Simulation summary

Task: estimate the r²SCAN result for LiBeAs [P4/nmm].
Answer: r.m.s. amplitude of thermal vibration of Li along the c-axis at T = 298 K 0.128 Å, 298 K rms displacement ⟨u_⊥c²⟩^(1/2) of lithium atoms 0.153 Å, r.m.s. amplitude of thermal vibration of Be along the c-axis at T = 298 K 0.102 Å, 298 K rms displacement ⟨u_⊥c²⟩^(1/2) of beryllium atoms 0.101 Å, r.m.s. amplitude of thermal vibration of As along the c-axis at T = 298 K 0.084 Å and 298 K rms displacement ⟨u_⊥c²⟩^(1/2) of arsenic atoms 0.084 Å

Q: What does r²SCAN give for Sc3O2F5 [Pnma]?
A: The rms displacement of F along the a axis at 298 K is 0.089 Å, the rms vibrational amplitude of F in the b direction at 298 K is 0.094 Å and the r.m.s. amplitude of thermal vibration of F along the c-axis at T = 298 K is 0.089 Å.

Q: What does r2SCAN+rVV10 give for InCrSe3 [Pnma]?
A: The rms displacement of In along the a axis at 298 K is 0.138 Å, the rms vibrational amplitude of In in the b direction at 298 K is 0.112 Å, the r.m.s. amplitude of thermal vibration of In along the c-axis at T = 298 K is 0.134 Å, the rms displacement of Cr along the a axis at 298 K is 0.107 Å, the rms vibrational amplitude of Cr in the b direction at 298 K is 0.094 Å and the r.m.s. amplitude of thermal vibration of Cr along the c-axis at T = 298 K is 0.103 Å.

Q: What does r²SCAN give for potassium pentafluorobismuthate(III) [Pnma]?
A: The rms displacement of F along the a axis at 298 K is 0.155 Å, the rms vibrational amplitude of F in the b direction at 298 K is 0.142 Å and the r.m.s. amplitude of thermal vibration of F along the c-axis at T = 298 K is 0.161 Å.

Task: estimate the r²SCAN result for horváthite-(Y) (NaY(CO3)F2).
Answer: rms displacement of C along the a axis at 298 K 0.074 Å, rms vibrational amplitude of C in the b direction at 298 K 0.125 Å, r.m.s. amplitude of thermal vibration of C along the c-axis at T = 298 K 0.083 Å, rms displacement of O along the a axis at 298 K 0.085 Å, rms vibrational amplitude of O in the b direction at 298 K 0.193 Å and r.m.s. amplitude of thermal vibration of O along the c-axis at T = 298 K 0.093 Å

Task: estimate the r²SCAN result for beta-sodium gallate.
Answer: rms displacement of Na along the a axis at 298 K 0.119 Å, rms vibrational amplitude of Na in the b direction at 298 K 0.100 Å, r.m.s. amplitude of thermal vibration of Na along the c-axis at T = 298 K 0.124 Å, rms displacement of Ga along the a axis at 298 K 0.079 Å, rms vibrational amplitude of Ga in the b direction at 298 K 0.076 Å and r.m.s. amplitude of thermal vibration of Ga along the c-axis at T = 298 K 0.081 Å

Q: What does r2SCAN+U give for MnPdTeO6 [P-31c]?
A: The r.m.s. amplitude of thermal vibration of Mn along the c-axis at T = 298 K is 0.077 Å, the 298 K rms displacement ⟨u_⊥c²⟩^(1/2) of manganese atoms is 0.080 Å, the r.m.s. amplitude of thermal vibration of Pd along the c-axis at T = 298 K is 0.066 Å, the 298 K rms displacement ⟨u_⊥c²⟩^(1/2) of palladium atoms is 0.052 Å, the r.m.s. amplitude of thermal vibration of Te along the c-axis at T = 298 K is 0.066 Å and the 298 K rms displacement ⟨u_⊥c²⟩^(1/2) of tellurium atoms is 0.053 Å.

Task: estimate the r2SCAN+rVV10 result for NpOCl4 [I4/m].
Answer: r.m.s. amplitude of thermal vibration of Np along the c-axis at T = 298 K 0.070 Å, 298 K rms displacement ⟨u_⊥c²⟩^(1/2) of neptunium atoms 0.135 Å, r.m.s. amplitude of thermal vibration of O along the c-axis at T = 298 K 0.084 Å, 298 K rms displacement ⟨u_⊥c²⟩^(1/2) of oxygen atoms 0.184 Å, r.m.s. amplitude of thermal vibration of Cl along the c-axis at T = 298 K 0.187 Å and 298 K rms displacement ⟨u_⊥c²⟩^(1/2) of chlorine atoms 0.169 Å

Q: What does r²SCAN give for Nd2Cu(SO4)2(TeO3)2 [P-1]?
A: The rms displacement of O along the a axis at 298 K is 0.112 Å, the rms vibrational amplitude of O in the b direction at 298 K is 0.111 Å and the r.m.s. amplitude of thermal vibration of O along the c-axis at T = 298 K is 0.110 Å.

Task: estimate the r2SCAN+U result for Ni2ScSbO6 [R3].
Answer: r.m.s. amplitude of thermal vibration of Ni along the c-axis at T = 298 K 0.066 Å, 298 K rms displacement ⟨u_⊥c²⟩^(1/2) of nickel atoms 0.063 Å, r.m.s. amplitude of thermal vibration of Sc along the c-axis at T = 298 K 0.063 Å, 298 K rms displacement ⟨u_⊥c²⟩^(1/2) of scandium atoms 0.062 Å, r.m.s. amplitude of thermal vibration of Sb along the c-axis at T = 298 K 0.052 Å and 298 K rms displacement ⟨u_⊥c²⟩^(1/2) of antimony atoms 0.051 Å

Task: estimate the r2SCAN+rVV10 result for LaAu3(CN)6·3H2O [P6_3/mcm].
Answer: r.m.s. amplitude of thermal vibration of O along the c-axis at T = 298 K 0.131 Å, 298 K rms displacement ⟨u_⊥c²⟩^(1/2) of oxygen atoms 0.240 Å, r.m.s. amplitude of thermal vibration of N along the c-axis at T = 298 K 0.118 Å, 298 K rms displacement ⟨u_⊥c²⟩^(1/2) of nitrogen atoms 0.171 Å, r.m.s. amplitude of thermal vibration of H along the c-axis at T = 298 K 0.172 Å and 298 K rms displacement ⟨u_⊥c²⟩^(1/2) of hydrogen atoms 0.260 Å

Q: What does r²SCAN give for Sr2Sb2O5 [Pnma]?
A: The rms displacement of O along the a axis at 298 K is 0.117 Å, the rms vibrational amplitude of O in the b direction at 298 K is 0.103 Å and the r.m.s. amplitude of thermal vibration of O along the c-axis at T = 298 K is 0.108 Å.

Task: estimate the r²SCAN result for zinc pyroarsenate [C2/c].
Answer: rms displacement of Zn along the a axis at 298 K 0.105 Å, rms vibrational amplitude of Zn in the b direction at 298 K 0.079 Å, r.m.s. amplitude of thermal vibration of Zn along the c-axis at T = 298 K 0.101 Å, rms displacement of As along the a axis at 298 K 0.084 Å, rms vibrational amplitude of As in the b direction at 298 K 0.081 Å and r.m.s. amplitude of thermal vibration of As along the c-axis at T = 298 K 0.077 Å

Q: What does r²SCAN give for BaZrN2 [P4/nmm]?
A: The r.m.s. amplitude of thermal vibration of Ba along the c-axis at T = 298 K is 0.092 Å, the 298 K rms displacement ⟨u_⊥c²⟩^(1/2) of barium atoms is 0.097 Å, the r.m.s. amplitude of thermal vibration of Zr along the c-axis at T = 298 K is 0.065 Å, the 298 K rms displacement ⟨u_⊥c²⟩^(1/2) of zirconium atoms is 0.062 Å, the r.m.s. amplitude of thermal vibration of N along the c-axis at T = 298 K is 0.096 Å and the 298 K rms displacement ⟨u_⊥c²⟩^(1/2) of nitrogen atoms is 0.094 Å.

Q: What does r2SCAN+U give for Co2AlO4 [Imma]?
A: The rms displacement of O along the a axis at 298 K is 0.062 Å, the rms vibrational amplitude of O in the b direction at 298 K is 0.063 Å and the r.m.s. amplitude of thermal vibration of O along the c-axis at T = 298 K is 0.063 Å.

Task: estimate the r²SCAN result for Nb3SiC [Cmcm].
Answer: rms displacement of Nb along the a axis at 298 K 0.053 Å, rms vibrational amplitude of Nb in the b direction at 298 K 0.058 Å, r.m.s. amplitude of thermal vibration of Nb along the c-axis at T = 298 K 0.054 Å, rms displacement of Si along the a axis at 298 K 0.059 Å, rms vibrational amplitude of Si in the b direction at 298 K 0.066 Å and r.m.s. amplitude of thermal vibration of Si along the c-axis at T = 298 K 0.060 Å

Q: What does r²SCAN give for BaAl4S7 [Pmn2_1]?
A: The rms displacement of Ba along the a axis at 298 K is 0.167 Å, the rms vibrational amplitude of Ba in the b direction at 298 K is 0.158 Å, the r.m.s. amplitude of thermal vibration of Ba along the c-axis at T = 298 K is 0.168 Å, the rms displacement of Al along the a axis at 298 K is 0.098 Å, the rms vibrational amplitude of Al in the b direction at 298 K is 0.101 Å and the r.m.s. amplitude of thermal vibration of Al along the c-axis at T = 298 K is 0.101 Å.

Q: What does r²SCAN give for distorted inverse spinel lithium copper vanadate?
A: The rms displacement of Li along the a axis at 298 K is 0.111 Å, the rms vibrational amplitude of Li in the b direction at 298 K is 0.119 Å, the r.m.s. amplitude of thermal vibration of Li along the c-axis at T = 298 K is 0.148 Å, the rms displacement of Cu along the a axis at 298 K is 0.066 Å, the rms vibrational amplitude of Cu in the b direction at 298 K is 0.066 Å and the r.m.s. amplitude of thermal vibration of Cu along the c-axis at T = 298 K is 0.104 Å.

Q: What does r²SCAN give for Hf2Ni [I4/mcm]?
A: The r.m.s. amplitude of thermal vibration of Hf along the c-axis at T = 298 K is 0.079 Å, the 298 K rms displacement ⟨u_⊥c²⟩^(1/2) of hafnium atoms is 0.086 Å, the r.m.s. amplitude of thermal vibration of Ni along the c-axis at T = 298 K is 0.081 Å and the 298 K rms displacement ⟨u_⊥c²⟩^(1/2) of nickel atoms is 0.088 Å.

Q: What does r2SCAN+U give for LiCoPO4 [C2/c]?
A: The rms displacement of Li along the a axis at 298 K is 0.157 Å, the rms vibrational amplitude of Li in the b direction at 298 K is 0.107 Å, the r.m.s. amplitude of thermal vibration of Li along the c-axis at T = 298 K is 0.100 Å, the rms displacement of Co along the a axis at 298 K is 0.082 Å, the rms vibrational amplitude of Co in the b direction at 298 K is 0.069 Å and the r.m.s. amplitude of thermal vibration of Co along the c-axis at T = 298 K is 0.068 Å.

Q: What does r2SCAN+rVV10 give for Ba3VS5 [Pnma]?
A: The rms displacement of Ba along the a axis at 298 K is 0.109 Å, the rms vibrational amplitude of Ba in the b direction at 298 K is 0.102 Å, the r.m.s. amplitude of thermal vibration of Ba along the c-axis at T = 298 K is 0.117 Å, the rms displacement of V along the a axis at 298 K is 0.097 Å, the rms vibrational amplitude of V in the b direction at 298 K is 0.086 Å and the r.m.s. amplitude of thermal vibration of V along the c-axis at T = 298 K is 0.088 Å.

Q: What does r2SCAN+U give for SrLaMo2O8 [I-4]?
A: The r.m.s. amplitude of thermal vibration of Sr along the c-axis at T = 298 K is 0.085 Å, the 298 K rms displacement ⟨u_⊥c²⟩^(1/2) of strontium atoms is 0.084 Å, the r.m.s. amplitude of thermal vibration of La along the c-axis at T = 298 K is 0.077 Å, the 298 K rms displacement ⟨u_⊥c²⟩^(1/2) of lanthanum atoms is 0.079 Å, the r.m.s. amplitude of thermal vibration of Mo along the c-axis at T = 298 K is 0.100 Å and the 298 K rms displacement ⟨u_⊥c²⟩^(1/2) of molybdenum atoms is 0.072 Å.

Q: What does r²SCAN give for Sr2TbCu2GaO7 [Ima2]?
A: The rms displacement of Sr along the a axis at 298 K is 0.076 Å, the rms vibrational amplitude of Sr in the b direction at 298 K is 0.093 Å, the r.m.s. amplitude of thermal vibration of Sr along the c-axis at T = 298 K is 0.091 Å, the rms displacement of Tb along the a axis at 298 K is 0.070 Å, the rms vibrational amplitude of Tb in the b direction at 298 K is 0.067 Å and the r.m.s. amplitude of thermal vibration of Tb along the c-axis at T = 298 K is 0.066 Å.

Task: estimate the r²SCAN result for Na2GeO3 [Cmc21].
Answer: rms displacement of O along the a axis at 298 K 0.104 Å, rms vibrational amplitude of O in the b direction at 298 K 0.103 Å and r.m.s. amplitude of thermal vibration of O along the c-axis at T = 298 K 0.101 Å

Task: estimate the r2SCAN+rVV10 result for NaBrO2·3H2O [P-1].
Answer: rms displacement of Na along the a axis at 298 K 0.145 Å, rms vibrational amplitude of Na in the b direction at 298 K 0.154 Å, r.m.s. amplitude of thermal vibration of Na along the c-axis at T = 298 K 0.156 Å, rms displacement of H along the a axis at 298 K 0.204 Å, rms vibrational amplitude of H in the b direction at 298 K 0.194 Å and r.m.s. amplitude of thermal vibration of H along the c-axis at T = 298 K 0.202 Å

Q: What does r2SCAN+U give for Li5CrBr8 [Cmmm]?
A: The rms displacement of Li along the a axis at 298 K is 0.188 Å, the rms vibrational amplitude of Li in the b direction at 298 K is 0.184 Å, the r.m.s. amplitude of thermal vibration of Li along the c-axis at T = 298 K is 0.179 Å, the rms displacement of Cr along the a axis at 298 K is 0.116 Å, the rms vibrational amplitude of Cr in the b direction at 298 K is 0.106 Å and the r.m.s. amplitude of thermal vibration of Cr along the c-axis at T = 298 K is 0.110 Å.

Task: estimate the r2SCAN+U result for manganese carbonate [P2/c].
Answer: rms displacement of Mn along the a axis at 298 K 0.090 Å, rms vibrational amplitude of Mn in the b direction at 298 K 0.089 Å, r.m.s. amplitude of thermal vibration of Mn along the c-axis at T = 298 K 0.088 Å, rms displacement of C along the a axis at 298 K 0.085 Å, rms vibrational amplitude of C in the b direction at 298 K 0.081 Å and r.m.s. amplitude of thermal vibration of C along the c-axis at T = 298 K 0.085 Å

Task: estimate the r²SCAN result for double perovskite LiLa2RuO6.
Answer: rms displacement of Ru along the a axis at 298 K 0.061 Å, rms vibrational amplitude of Ru in the b direction at 298 K 0.065 Å, r.m.s. amplitude of thermal vibration of Ru along the c-axis at T = 298 K 0.060 Å, rms displacement of O along the a axis at 298 K 0.086 Å, rms vibrational amplitude of O in the b direction at 298 K 0.091 Å and r.m.s. amplitude of thermal vibration of O along the c-axis at T = 298 K 0.086 Å

Q: What does r2SCAN+U give for CrTi6O12 [P-1]?
A: The rms displacement of O along the a axis at 298 K is 0.076 Å, the rms vibrational amplitude of O in the b direction at 298 K is 0.076 Å and the r.m.s. amplitude of thermal vibration of O along the c-axis at T = 298 K is 0.074 Å.

Task: estimate the r²SCAN result for ZnInRhO4 [Imma].
Answer: rms displacement of Zn along the a axis at 298 K 0.071 Å, rms vibrational amplitude of Zn in the b direction at 298 K 0.085 Å, r.m.s. amplitude of thermal vibration of Zn along the c-axis at T = 298 K 0.078 Å, rms displacement of In along the a axis at 298 K 0.072 Å, rms vibrational amplitude of In in the b direction at 298 K 0.062 Å and r.m.s. amplitude of thermal vibration of In along the c-axis at T = 298 K 0.069 Å

Q: What does r²SCAN give for glaserite-type Cs3NaMo2O8?
A: The r.m.s. amplitude of thermal vibration of Cs along the c-axis at T = 298 K is 0.134 Å, the 298 K rms displacement ⟨u_⊥c²⟩^(1/2) of cesium atoms is 0.162 Å, the r.m.s. amplitude of thermal vibration of Na along the c-axis at T = 298 K is 0.170 Å, the 298 K rms displacement ⟨u_⊥c²⟩^(1/2) of sodium atoms is 0.153 Å, the r.m.s. amplitude of thermal vibration of Mo along the c-axis at T = 298 K is 0.117 Å and the 298 K rms displacement ⟨u_⊥c²⟩^(1/2) of molybdenum atoms is 0.132 Å.

Q: What does r²SCAN give for orthorhombic Ca2Si [Pnma]?
A: The rms displacement of Ca along the a axis at 298 K is 0.120 Å, the rms vibrational amplitude of Ca in the b direction at 298 K is 0.117 Å, the r.m.s. amplitude of thermal vibration of Ca along the c-axis at T = 298 K is 0.113 Å, the rms displacement of Si along the a axis at 298 K is 0.114 Å, the rms vibrational amplitude of Si in the b direction at 298 K is 0.102 Å and the r.m.s. amplitude of thermal vibration of Si along the c-axis at T = 298 K is 0.104 Å.